Simulation summary

Eu(OH)Cl in R3m was studied in r2SCAN+rVV10, where its largest local moment equals 6.71 Bohr magnetons, its saturation magnetic polarisation Js equals 1.15 T and its energetic preference for ferromagnetism over the lowest-lying alternative ordering equals 4 meV per magnetic atom.